r²SCAN predicts that the (101̄1) Au₃CaCuGaSi₃Y₃ surface (P6₃/mmc) has a γ_surf of 1.1 J/m^2.
r2SCAN+rVV10 gives the (001) NTaW surface (P4/nmm) a γ_surf of 1.9 J/m^2.
r²SCAN gives the (110) Ge₃Th₄ surface (I4̄3d) a γ_surf of 1.3 J/m^2.
r²SCAN predicts that the (001) CsRhRuSc₃Sn surface (I4/mmm) has a γ_surf of 0.1 J/m^2.
r2SCAN+D4 predicts that the (11-21) surface of Al2TaS6 (P-31m) has a γ_surf of 0.3 J/m^2.
r²SCAN gives the (012̄) CaHf₄O₉ surface (P1̄) a γ_surf of 1.0 J/m^2.
r²SCAN gives the (022̄1) FeGa surface (R3̄m) a γ_surf of 1.6 J/m^2.
r²SCAN predicts that the (111) Al₂La₂MgO₇ surface (P4̄2₁m) has a γ_surf of 1.3 J/m^2.
r²SCAN predicts that the (211) AlLu₂Ru surface (P4/mmm) has a γ_surf of 1.6 J/m^2.
r²SCAN gives the (112̄0) IrNi₃Y₃ surface (R3̄) (NM calculation) a γ_surf of 1.1 J/m^2.
r²SCAN predicts that the (012) surface of NiPt2 (Pnma) has a γ_surf of 1.9 J/m^2.
GGA-PBEsol predicts that the (001) CuHf surface (P4/nmm) has a γ_surf of 1.9 J/m^2.
r²SCAN predicts that the (101̄1) wurtzite copper iodide surface (remark: may be polar) has a γ_surf of 0.2 J/m^2.
LDA predicts that the (111) LaNNiTh surface (Cmcm) (NM calculation) has a γ_surf of 1.1 J/m^2.
r²SCAN predicts that the (001) surface of RbV4O10 (P-1) has a γ_surf of 0.2 J/m^2.
r²SCAN gives the (211) Ge₅Hf₃O₂₄Sr₈ surface (Pm3̄m) a γ_surf of 1.6 J/m^2.
r²SCAN gives the (010) Cu₂LiPS₄ surface (Pmn2₁) a γ_surf of 0.3 J/m^2.
r2SCAN+rVV10 predicts that the (110) surface of CuHg2AlTe4 (I-4) has a γ_surf of 0.5 J/m^2.
r²SCAN gives the (130) Pd₄Pt₅Sc₅Sn₄Zn surface (I4̄) a γ_surf of 1.4 J/m^2.
LDA gives the (100) HgIrZr surface (Cmcm) a γ_surf of 1.4 J/m^2.
r²SCAN gives the (001) Ba₁₂PdS₂₈Zn₁₁Zr₂ surface (Fmm2) a γ_surf of 0.6 J/m^2.
r²SCAN predicts that the (01-15) surface of Ti4Fe3Co (R-3m) has a γ_surf of 2.5 J/m^2.
r²SCAN gives the (112̄) HO₅Rb₅Si surface (C2/m) (same facet, different termination) (remark: may be polar) a γ_surf of 0.5 J/m^2.
r²SCAN predicts that the (001) N₇O₄Si₉ surface (P2₁) has a γ_surf of 2.0 J/m^2.